At the r2SCAN+rVV10 level, a Pca2_1 Hf0.5Zr0.5O2 (101) slab in vacuum (8 cation layers) (1:1 replacement of O with NH on both faces, 3 per face per 37 Å² cell, Hf and Zr occupying alternate planes, polar along c) (remark: not checked against measurements; it may have no barrier to the lower form; only metastable) shows a polar displacement at the film center normalized to the bulk value (along the bulk polar direction) of 54 %, a mid-film cation–anion polar displacement (in-plane magnitude) of 0.181 angstrom and a mid-film polar displacement δ_z (cations relative to anions, z toward the positive face) of 0.036 angstrom.
At the r2SCAN+rVV10 level, a free-standing slab model of the (011) surface of polar orthorhombic Pmn2_1 HfO2 containing 5 cation layers (hkl for a 3.4 × 5.1 × 3.8 Å cell, ε_biax = +1.5%, bare) (remark: not checked against measurements) shows a polar displacement at the film center normalized to the bulk value (along the bulk polar direction) of 14 %, a mid-film cation–anion polar displacement (in-plane magnitude) of 0.008 angstrom and a mid-film polar displacement δ_z (cations relative to anions, z toward the positive face) of 0.041 angstrom.
According to r2SCAN+rVV10, a Pca2_1 ZrO2 (010) slab in vacuum (6 cation layers) (top and bottom surfaces each with 1 adsorbed H2O per 27 Å² cell, polar direction c) (remark: not checked against measurements) has a polar displacement at the film center normalized to the bulk value (along the bulk polar direction) of 111 %, a mid-film cation–anion polar displacement (in-plane magnitude) of 0.320 angstrom and a magnitude of the out-of-plane cation off-centering relative to the anions at the slab center of 0.000 angstrom.